DFT results

Formula; Space group; Theory; Directional harmonic mean hole mass ⟨1/mh*⟩⁻¹ [m₀]
magnesium mercury sulfide MgHg₃S₄; C2/m; r2SCAN+rVV10+SOC; 0.441